Simulation summary

Calculations on the reaction GeH4(g) → GeH3* + H* (dissociative adsorption) at two bonded surface atoms (bare Si and bare Si) on H-terminated Si(110) except at the reaction site (1.25 nm² slab cell) with rev-vdW-DF2//r2SCAN+rVV10 (remark: not checked against measurements) yield a reactant adsorption energy (negative if bound) of -0.36 eV and a reaction energy from separated reactants to product of -2.26 eV.